Calculated properties

crystal & space group & system & method & remark & result \\
\hline
RaHfO$_3$ & Pm-3m, no. 221 & - & r2SCAN meta-GGA & - & ΔH$_f$ -3.57 eV/atom \\
LiMoO2 & P-1 & - & HSE06 hybrid DFT & - & computed band gap 1.57 eV \\
Zn$_4$SeS$_3$ & P-43m, no. 215 & temperature: 300 & Boltzmann equation in the hybrid HSE06 & - & orientation-averaged phonon thermal conductivity at 300 K calculated with the HSE06 hybrid functional 20.2 W/m-K; lattice contribution to the thermal conductivity at 300 K, minimized over direction (Boltzmann equation, HSE06 hybrid functional) 20.21 W/m-K; ratio of maximum to minimum directional lattice thermal conductivity at 300 K from the Boltzmann transport equation with HSE06 1.00; mean relative phonon linewidth at 300 K (BTE, HSE06) 1.61 %; wave-like tunneling fraction of κ$_L$ at 300 K from the Boltzmann transport equation with HSE06 1.07 % \\
AlS & Imm2, no. 44 & - & r2SCAN meta-GGA & - & net magnetization 0.00 Bohr magnetons per atom \\
(BF3)(SeOF2)(CF4)2 & P1 & (010) surface & r2SCAN+D4 & - & surface formation energy 0.05 J m⁻² \\
Rb$_2$Na$_2$Sn$_2$Sb$_2$BrCl & P-3m1, no. 164 & (01-12) face & r2SCAN+rVV10 & - & surface formation energy 0.49 J m⁻² \\
tetragonal YC$_2$ & I4/mmm, no. 139 & - & Meep, on r2SCAN & - & WGP extinction ratio at 193 nm 17.6 dB; wire-grid transmittance T at λ = 193 nm 40 % \\
YHf & P4/nmm, no. 129 & - & r2SCAN+D4 & - & bulk modulus B$_0$ 61 GPa \\
FeCoAs$_2$ & Pmn2$_1$, no. 31 & - & r2SCAN meta-GGA & the magnetic order is undecided & net magnetization 0.24 Bohr magnetons per atom \\
KNbSe$_2$ & P6$_3$/mmc, no. 194 & - & Slack's formula on r2SCAN+rVV10's elastic constants & - & lattice thermal conductivity at 300 K from the Slack model 9.7 W/m-K \\
Be$_4$Si$_2$C$_5$ & P-3m1, no. 164 & - & r2SCAN meta-GGA & - & ΔH$_f$ 0.07 eV/atom \\
Hf$_2$Ge$_3$ & Pmmn, no. 59 & - & r2SCAN+rVV10 & - & plasma frequency along the a axis 4.55 eV; b-axis plasma frequency 4.59 eV; c-axis plasma energy ħω_p 2.84 eV; maximum plasma frequency over all directions 4.59 eV \\
Sn$_2$SbTe$_2$ & R3m, no. 160 & - & r2SCAN+rVV10 & - & net magnetization 0.00 Bohr magnetons per atom \\
Bi$_8$WMo$_2$TeO$_{24}$ & P2$_1$, no. 4 & - & r2SCAN meta-GGA & - & bulk modulus B$_0$ 52 GPa \\
TiFe4Co4ZnGa2 & I-4m2 & (001) surface & r2SCAN meta-GGA & - & surface formation energy 2.02 J m⁻² \\
Sc2RhIr & P4/mmm & - & DFT (PBEsol) & - & shear modulus μ 67 GPa; Young's modulus 177 GPa \\
Ba$_2$Zn$_2$ClF$_7$ & P2$_1$/m, no. 11 & - & r2SCAN meta-GGA & - & ΔH$_f$ -3.27 eV/atom \\
MnPtO$_3$ & R-3, no. 148 & - & r2SCAN+U & - & mass density 8.64 g/cm3; decomposition energy (negative if stable) 105 meV/atom \\
Nb$_6$C$_5$H & C2/m, no. 12 & - & r2SCAN meta-GGA & - & mass density 7.64 g/cm3; decomposition energy (negative if stable) 8 meV/atom; atomisation energy per atom 7.23 eV/atom; DOS at the Fermi level 0.35 per eV per atom \\
cubic ZrN & - & spin-orbit: if heavy & r2SCAN meta-GGA & - & 300 K resistivity of 8-nm-wide square nanowires from r2SCAN, corrected for spin-orbit interaction where applicable 20.8 micro-ohm cm \\
Ca$_2$FeOsO$_6$ & P2$_1$/c, no. 14 & gap: own, wavelength: 589, thickness: 50 & r2SCAN+U with independent particles and r2SCAN+U's gap, where absorption reaches 1 per μm & - & photon energy at which the absorption coefficient reaches 1 μm⁻¹ 1.31 eV \\
Zn$_5$SeS$_4$ & I-4m2, no. 119 & - & HSE06 hybrid DFT & - & computed direct gap E$_g$^dir 2.96 eV; computed band gap with SOC 2.88 eV; mass density 4.31 g/cm3; decomposition energy (negative if stable) 6 meV/atom \\
LiScRhH6 & F-43m & spin-orbit: if heavy & isotropic Eliashberg theory in r2SCAN & - & T$_c$ (isotropic Migdal–Eliashberg) 2.2 K \\
Cd$_2$ZnBe$_7$Te$_{10}$ & P-4m2, no. 115 & - & r2SCAN+rVV10 & - & mass density 5.36 g/cm3; decomposition energy (negative if stable) 36 meV/atom; atomisation energy per atom 3.26 eV/atom \\